## cesium hexafluoroniobate in R-3m, No. 166
r²SCAN results
density: 3.686 g/cc
mean nearest-neighbour (NN) spacing: 2.076 Å
a: 5.758 Å
unit cell dimension c: 15.99 Å
average distance from the F site to the atoms in its nearest-neighbour shell: 1.904 Å

## Ti5Rh in P4/mmm, No. 123
PET-OMAD-S (machine-learned potential) results
remark: without LO-TO splitting
highest Γ-point phonon frequency: 285 cm⁻¹